We ran optB86b-vdW on krypton (Kr) (space group P63/mmc, No. 194) (remark: doubtful) and found that its hole mass (harmonic mean over directions) is 3.117 m_e.
When Ag6AsPS8 (space group Pm, No. 6) is calculated with r2SCAN, the density is 4.771 g/cm³, the mean distance to the nearest neighbour is 2.273 Å, the lattice constant a is 6.573 Å, the lattice constant b is 7.718 Å, the lattice constant c is 6.926 Å and the β of the conventional cell is 90.05 °.
When GaTa2Si (space group P63/mmc, No. 194) is calculated with PET-OMat-S (machine-learned potential), the formation energy is 0.0 eV per atom.
We ran LAK on In4Ca3O9 (space group R32, No. 155) and found that its electron effective mass is 0.33 electron masses.
When PbN3Br (space group P21/m) (on the lattice of PbN3Cl) is calculated with r2SCAN, the median energy of the optical transitions is 5.628 eV.
When Y4In3BN8 (space group P3m1, No. 156) (at 2.5 GPa) is calculated with PBE0, the calculated smallest direct gap is 1.841 eV.
When B5PAs3Sb (space group R3m, No. 160) is calculated with MACE-MPA-0 (machine-learned potential), the lowest optical phonon at the zone centre (negative if imaginary) is 69.24 cm⁻¹.
When MnCu2F6 (space group C2/m, No. 12) is calculated with PET-OMat-S (machine-learned potential) (remark: without LO-TO splitting), the highest zone-center phonon is 434 cm⁻¹.
We ran rVV10 on C20H10I8O4 (space group P-1, No. 2) and found that its lowest optical phonon at the zone centre (negative if imaginary) is 10.30 cm⁻¹.
When a 2D slab of As5P (+0.75% in-plane biaxial strain) is calculated with PBEsol, the calculated band gap is 0.3 eV.
When carbon diselenide (CSe2) (space group Pbcn, No. 60) is calculated with G0W0+BSE, the binding energy of the lowest direct exciton is 1.961 eV and the refractive index at 589 nm with excitons is 1.956.
When InScSeTe2 (space group R3m, No. 160) is calculated with r²SCAN+D3(BJ), the calculated band gap is 0.5 eV.